theta-aluminum(III) oxide (space group C2/m), nearest-neighbor N$_\text{O}$–V$_\text{Al}$ pair, charge 0, spin 1, on the Al site with 4 O at a mean 1.77 Å and the O site with 3 Al at a mean 1.83 Å, about Cs symmetry, nucleus: Al with 6 O at 1.84 to 2.02 Å, 2.64 Å from the atom with the most spin, mean of 2 alike
functional: DD-PBE0 on HSE06 geometries
aluminum-27 nuclear quadrupole coupling eQV_zz/h: 3.70 MHz
net spin within the atom's Voronoi cell: 0.013 electrons